Simulation summary

| crystal | symmetry | method | volume [Å³/atom] |
|---|---|---|---|
| Mo₂SSe₃ | P3m1, trigonal | PET-OMAD-S+D3(BJ) (machine-learned potential) | 18.0 |